Computed values

Formula	Theory	Remark	Rate per path of hopping along the step's foot (25 °C) [s⁻¹]	Rate per path of hopping along the step's foot (100 °C) [s⁻¹]	Rate per path of hopping along the step's foot (250 °C) [s⁻¹]	Rate per path of hopping along the step's foot (400 °C) [s⁻¹]
a single Cu adatom at a B step (with a triangular microfacet), with Mg in every second site of its edge, of Cu(111)	transition-state theory on r²SCAN+rVV10	this method missed its lab check on barriers; the adatom is metastable, as it's lower once it enters or rearranges the surface; the added element's arrangement is assumed	96000	3e+06	1.5e+08	1.3e+09
a single Rh adatom at a B step (with a triangular microfacet), with Ta in every second site of its edge, of Rh(111)	transition-state theory on RPBE with PBEsol's prefactor	the same calculation in r2SCAN+rVV10 missed its lab check on barriers; the added element's arrangement is assumed	0.10	48	52000	2.5e+06
isolated Co adatom on Ni(111) at an A step (square microfacet)	transition-state theory on RPBE	the same calculation in r2SCAN+rVV10 missed its lab check on barriers	86000	3.1e+06	1.9e+08	1.8e+09
stepped Mo(110) surface with a single Rh adatom at a close-packed step	transition-state theory on RPBE with r²SCAN+rVV10's prefactor	the same calculation in r2SCAN+rVV10 missed its lab check on barriers	72000	2.3e+06	1.2e+08	1.1e+09
a single Pd adatom at a close-packed step of W(110)	transition-state theory on r²SCAN+rVV10	this method missed its lab check on barriers; the slab's magnetism may be an artefact	1.9e+06	3e+07	7.3e+08	4.2e+09
a single Mo adatom at a close-packed step of Ta(110)	transition-state theory on RPBE with PBEsol's prefactor	the same calculation in r2SCAN+rVV10 missed its lab check on barriers	3800	220000	2.2e+07	2.8e+08
a single Ir adatom at an A step (with a square microfacet), with Co in every second site of its edge, of Ir(111)	transition-state theory on r²SCAN+rVV10 with PBEsol's prefactor	this method missed its lab check on barriers; the adatom is metastable, as it's lower once it enters or rearranges the surface; the added element's arrangement is assumed	1.3e-12	1.1e-07	0.048	63
single ruthenium adatom at a B step with a triangular microfacet on Ru(0001), with Ge in every third edge site	transition-state theory on PBEsol	the same calculation in r2SCAN+rVV10 missed its lab check on barriers; the adatom is metastable, as it's lower once it enters or rearranges the surface; functionals disagree on its spin; the added element's arrangement is assumed	0.30	110	90000	3.8e+06
a single Cu adatom at a B step (with a triangular microfacet) of Al(111)	transition-state theory on PBEsol with r²SCAN+rVV10's prefactor	the same calculation in r2SCAN+rVV10 missed its lab check on barriers	63000	2.2e+06	1.2e+08	1.2e+09
a single Pd adatom at an A step (with a square microfacet) of Pd(111)	transition-state theory on PBEsol	the same calculation in r2SCAN+rVV10 missed its lab check on barriers	5700	330000	3.4e+07	4.5e+08
lone Pt adatom at an A-type step edge on the Pt(111) surface	transition-state theory on r²SCAN+rVV10 with PBEsol's prefactor	this method missed its lab check on barriers; the slab's magnetism may be an artefact	0.0069	6.2	15000	1.1e+06
lone Os adatom at an A-type step edge on the Os(0001) surface	transition-state theory on r²SCAN+rVV10	this method missed its lab check on barriers	3.7e-16	1.8e-10	0.00051	2.0
single Ru adatom at a close-packed step of fcc Co(100)	transition-state theory on RPBE	the same calculation in r2SCAN+rVV10 missed its lab check on barriers; the adatom is metastable, as it's lower once it enters or rearranges the surface	1.3e+07	1.6e+08	2.5e+09	1.2e+10
Cu/Au(111) (single adatom, B step, triangular microfacet)	transition-state theory on RPBE with r²SCAN+rVV10's prefactor	the same calculation in r2SCAN+rVV10 missed its lab check on barriers	2.3e+09	9.2e+09	4.4e+10	1.1e+11
lone Re adatom at an A-type step edge on the Re(0001) surface	transition-state theory on RPBE with r²SCAN+rVV10's prefactor	the same calculation in r2SCAN+rVV10 missed its lab check on barriers	2.3e-06	0.0098	130	26000